First-principles data

According to HSE06 on r²SCAN+rVV10 geometries, layered hexagonal phase of AlN containing calcium at 16.7% and zirconium at 16.7% of the cation sites, constrained to stay flat (lattice-matched in plane to wurtzite (0001), biaxially strained by -2%, one SQS supercell (Al$_{32}$Ca$_{8}$Zr$_{8}$N$_{48}$)) (remark: not checked against measurements) has a highest filled level relative to the wurtzite film's (aligned at the anions) of 0.14 eV and a lowest empty level relative to the wurtzite film's (aligned at the anions) of -0.14 eV.